Calculated properties

## Fe_n cluster (n = 3) on a clean wurtzite ZnO(10-10) slab, lowest heaped or upright form
r2SCAN+rVV10 results
shortest Fe-Fe distance in the cluster: 2.30 Å
minimum distance to surface O atoms: 1.89 Å
net Bader charge of the cluster: 0.81 e
Hirshfeld-partitioned net spin moment on the supported cluster: 9.8 μB
cluster/support interaction energy with the isolated cluster kept at its adsorbed geometry (positive for attraction): 3.99 eV

## BN [F-43m, no. 216], Ba_B
HSE06 results
remark: this charge state isn't settled
minimum Ba–N interatomic distance in charge state +3: 2.07 Å
off-center displacement of Ba (charge state +3): 0.03 Å
minimum Ba–N interatomic distance in charge state +1: 1.88 Å
off-center displacement of Ba (charge state +1): 0.36 Å
minimum Ba–N interatomic distance in charge state -1: 2.08 Å
off-center displacement of Ba (charge state -1): 0.02 Å

## O vacancy with added S near the amorphous HfO2/amorphous In2O3 interface, 5.4 Å into the amorphous HfO2 from interface 1
TASK results
remark: one site in one model; a metastable level in HSE06; includes a wider rearrangement of the stack; an unsure charge correction; the same calculation in HSE06 missed its lab check
(+3/+2) charge transition level above the a-In2O3 VBM: 0.61 eV

## T-phase (P4mm) KNbO3 (001) layer between two grounded Au (001) contacts, 16 cation planes thick, ending in NbO2 below and KO above, fcc Au strained to fit the film, abrupt single-domain model, polarized toward the top interface, reached by spontaneous reversal from the opposite polarity
TASK on r2SCAN+rVV10 geometries results
remark: the same calculation in HSE06 missed its lab check; sensitive to the k-mesh; a band edge is near the Fermi level in r2SCAN+rVV10, so carriers may spill into the film
n-type Schottky barrier with polarisation pointing away from the interface: 0.43 eV
Φ_n (P pointing toward the interface): 1.85 eV
φ_Bp at the interface where P points from the electrode into the film: 2.02 eV
Φ_p (P pointing toward the interface): 0.60 eV

## clean Ge(001)-2×1, reaction PH3(g) → PH2* + H* (dissociative adsorption; PH2 goes to the B atom and H to the Ge atom) at the two atoms of one dimer (bare Ge and bare B), 2.56 nm² cell
transition-state theory on rev-vdW-DF2//r2SCAN+rVV10 results
remark: r2SCAN+rVV10 missed its lab check on barriers
log₁₀ of the rate of crossing the barrier from the gas, per free site, in s⁻¹, at p = 1 Torr and T = 400 °C: 4.6
log₁₀ of the rate of crossing the barrier from the gas, per free site, in s⁻¹, at p = 1 Torr and T = 500 °C: 4.3
log k (base 10, s⁻¹) referenced to the adsorbed state, T = 300 °C: 6.7
log k (base 10, s⁻¹) referenced to the adsorbed state, T = 400 °C: 7.6
log k (base 10, s⁻¹) referenced to the adsorbed state, T = 500 °C: 8.3

## adsorbate-free β-Si3N4(0001), reaction WF5* → WF4* + F* (further dissociation; following WF6 → WF5* + F*; the grafted W is bonded to three N of the surface), 1.50 nm² cell
r2SCAN+rVV10 results
remark: the starting surface has a lower form
length of the newly formed F-Si bond in the product: 1.58 Å

## α-cristobalite SiO2(101) with a single-silanol density of 4.9 nm⁻², band of the Si-O stretch of OH bonded to Si (mixed with the motion of the slab's own bonds; the higher in wavenumber of 2 such; 2 modes per cell) at the reacting site after the step O-SiMe3* + HfCl4 → O-HfCl3* + SiMe3Cl (earlier: SiMe3(NMe2) binds at O-H and loses NMe2 as HNMe2), 1.6 nm² cell
r2SCAN+rVV10 results
remark: not checked against measurements; the product may have lower forms
integrated IR absorption intensity per cell, polarised along the surface normal: 17 km/mol

## amorphous 3:2:1 indium-gallium-zinc oxide, In atom (bonded to 5 O at 2.07 to 2.29 Å), defect-free, quenched sample 3
LAK on r2SCAN geometries results
remark: such values missed their lab check, which had only other elements; a learned potential made the glass
C_Q(¹¹⁵In): 219 MHz

## conversion of one adsorbed H2O2 to 2 adsorbed OH species on the rhodium (111) surface precovered by PF3 at an areal density of 3.0 per nm², 1.01 nm² cell
harmonic transition-state theory on RPBE//rev-vdW-DF2 results
log₁₀ of the forward rate constant k_f (s⁻¹) at 200 °C: 9.7
log₁₀ of the forward rate constant k_f (s⁻¹) at 300 °C: 10.1
log₁₀ of the forward rate constant k_f (s⁻¹) at 400 °C: 10.5
log10 k_b (s⁻¹ per site, unit coverages) at 300 °C: -9.6

## Ta4N5 [I4/m, no. 87], Os_i diffusion
RPBE on r2SCAN geometries results
remark: not checked against measurements
diffusion barrier along [001]: 3.61 eV
upper bound on the migration barrier for three-dimensional diffusion: 3.94 eV
dissolution energy of Os at the rate-limiting saddle point (reference: bulk osmium): 8.57 eV

## baddeleyite (ZrO2), Si_Zr–La_Zr complex, charge -1, C1 symmetry, local vibrational mode: the 3rd highest of 3
r2SCAN results
remark: may lie within the host's longitudinal optical band
mode kinetic energy fraction on the defect Si: 0.29
normalized kinetic energy distribution (KED) weight in the mode for a neighboring O atom 1.67 Å away from the defect's Si: 0.24
normalized kinetic energy distribution (KED) weight in the mode for a neighboring O atom 1.65 Å away from the defect's Si: 0.17
normalized kinetic energy distribution (KED) weight in the mode for a neighboring O atom 1.68 Å away from the defect's Si: 0.07

## amorphous Hf2Si2O5N2, reaction Hf-O + HBr → Hf-Br + H-O of one molecule with one Hf-O bond, at the bond with the lowest transition state found
r2SCAN on r2SCAN+rVV10 geometries results
remark: barely checked against measurements; a learned potential made the glass; probably about 0.2 eV too low, to judge by coupled cluster on molecules; the search is unsure in glasses with a metal; the molecule may have easier ways to react; the attacked bond doesn't fully break
activation energy E_a from the lowest-energy pre-reaction state at the bond: 0.14 eV

## NbAs [I4_1md, no. 109], freestanding 0.68-nm-thick (112)-oriented thin film, 6 atomic layers, unlike faces with the top one Nb-terminated, with 3.2 O atoms/nm² adsorbed in an ordered layer on the top face, 300 K, current along [11-1]
r2SCAN results
remark: not checked against measurements; magnetic here, unlike the bulk, perhaps spuriously; functionals differ widely on its moments; very sensitive to the Fermi level; for the clean film: gapped, so only thermal carriers conduct and the value is very unsure
ballistic conductance normalized to the clean-film value in the same crystallographic direction: 0.868

## clean In0.5Ga0.5As(110) slab, Cl atom (bonded to Hf, and to In of the surface) of intact adsorbed HfCl4, coverage 0.69 per nm²
r2SCAN+rVV10 results
remark: the alloy is an ordered stand-in
r(Cl-Hf): 2.41 Å
interatomic distance of the Cl-In bond (adsorbate to substrate): 2.83 Å
height relative to the topmost heavy atom of the surface before adsorption: 1.7 Å

## reaction Ni(CH2CHCH2)(Cp)* → Ni(CH2CHCH)(Cp)* + H* on Ni/Si-terminated NiSi(111) precovered with 2.6 N(CH3)2 per nm², 1.16 nm² cell
harmonic transition-state theory on RPBE//rev-vdW-DF2 results
remark: the layer rearranges into a higher form than its reference, and a lower one may exist; the barrier may be too low, as DFT didn't follow the whole path; may be too fast, as any rise to the separated fragments isn't counted; the reactant is unbound in this method, so this means little
log₁₀ of the forward rate constant k_f (s⁻¹) at 200 °C: 3.2
log₁₀ of the forward rate constant k_f (s⁻¹) at 300 °C: 4.9
log₁₀ of the forward rate constant k_f (s⁻¹) at 400 °C: 6.2

## unpassivated GaP(110) surface, etch step *Ga + *PH2 + HF(g) → *Ga-F + PH3(g) (HF turning PH2 into PH3; once the site has reacted with 2 HF), 1.25 nm² cell
r2SCAN+rVV10 results
outward dipole difference per cell, μ_final − μ_initial, between the surfaces after and before the step, with any gaseous product desorbed: -0.32 e Å